Computed values

HSE06@PBE run on CaMg2As2 (P-3m1, #164) finished: calculated direct band gap = 2.410 eV
GW (G0W0@LDA) run on rock-salt MgSe (Fm-3m), at 3 GPa finished: calculated direct band gap = 3.919 eV [experimental value: MgSe (zinc blende, F-43m) at ambient pressure: band gap 4.05 eV (300 K)]
HSE06@PBE run on AlB2N2P (I-4m2, #119), -3.6% uniaxial strain along [100] finished: calculated direct band gap = 1.728 eV
PBE run on CaGaSiH (P3m1, #156), on the lattice of SrGaSiH finished: calculated direct band gap = 1.066 eV